When Hf<sub>3</sub>TiSe<sub>8</sub> [C2/m] (+4.5% shear strain between [100] and [010]) is calculated with r2SCAN+D3(BJ), the mean NN distance is 2.622 Å, the shortest bond length from Ti to its first coordination sphere is 2.582 Å and the maximum first-shell bond length around titanium is 2.587 Å.

We ran GGA-PBE on AlIn<sub>2</sub>GaN<sub>4</sub> [Cm] (+2.25% shear strain between [010] and [100]) and found that its mean NN distance is 1.991 Å, its shortest bond length from Al to its first coordination sphere is 1.887 Å and its maximum first-shell bond length around aluminum is 1.997 Å.

We ran GGA-PBE on FeAg [R-3m] (+1.6% biaxial strain in the (10-10) plane, other dimensions held) and found that its mean NN distance is 2.759 Å, its shortest bond length from Fe to its first coordination sphere is 2.759 Å and its maximum first-shell bond length around iron is 2.846 Å.

When InAlPSb [Pmm2] (+2.4% uniaxial strain along [001], other dimensions held) is calculated with GGA-PBEsol, the mean NN distance is 2.542 Å, the shortest bond length from Al to its first coordination sphere is 2.456 Å and the maximum first-shell bond length around aluminum is 2.656 Å.

We ran GGA-PBE on SnGeO<sub>4</sub> [Pmn2<sub>1</sub>] (+2% biaxial strain in the (010) plane, other dimensions held) and found that its mean NN distance is 1.985 Å, its shortest bond length from Ge to its first coordination sphere is 1.931 Å and its maximum first-shell bond length around germanium is 2.018 Å.

When a sheet of copper(II) bromide (CuBr<sub>2</sub>) is calculated with GGA-PBE, the mean NN distance is 2.422 Å and the distance between the outermost atomic planes is 2.971 Å.

When a sheet of antimony(III) telluride (Sb<sub>2</sub>Te<sub>3</sub>) is calculated with GGA-PBE, the mean NN distance is 3.054 Å, the distance between the outermost atomic planes is 7.405 Å, the cell length a is 4.316 Å and the Sb-site bond length averaged over the 6 nearest neighbours is 3.107 Å.

We ran GGA-PBEsol on a sheet of tin(II) telluride (SnTe) (-1.5% uniaxial strain in its plane, at right angles to a shortest lattice vector) and found that its mean NN distance is 2.887 Å, its distance between the outermost atomic planes is 3.143 Å, its shortest bond length from Sn to its first coordination sphere is 2.887 Å, its maximum first-shell bond length around tin is 3.165 Å and its resulting in-plane strain in the transverse direction is 0.850 %.

When a sheet of GeSb<sub>2</sub>STe<sub>3</sub> (-0.8% uniaxial strain along a shortest lattice vector) is calculated with GGA-PBEsol, the mean NN distance is 2.869 Å, the distance between the outermost atomic planes is 10.47 Å, the shortest bond length from Ge to its first coordination sphere is 2.769 Å, the maximum first-shell bond length around germanium is 2.778 Å and the resulting in-plane strain in the transverse direction is 0.186 %.

We ran GGA-PBEsol on a sheet of TiSnSe<sub>4</sub> (+1.6% biaxial strain in its plane) and found that its mean NN distance is 2.594 Å, its distance between the outermost atomic planes is 3.099 Å, its shortest bond length from Sn to its first coordination sphere is 2.700 Å and its maximum first-shell bond length around tin is 2.755 Å.

When Fe<sub>3</sub>Co<sub>4</sub>Ni<sub>5</sub> [P2/m] (+3% shear strain between [001] and [010]) is calculated with GGA-PBEsol, the mean NN distance is 2.414 Å, the shortest bond length from Co to its first coordination sphere is 2.413 Å and the maximum first-shell bond length around cobalt is 2.498 Å.

We ran GGA-PBEsol on a sheet of nickel phosphorus trisulfide (NiPS<sub>3</sub>) (remark: not the ground state) and found that its mean NN distance is 2.123 Å, its distance between the outermost atomic planes is 2.983 Å and its cell length a is 5.735 Å.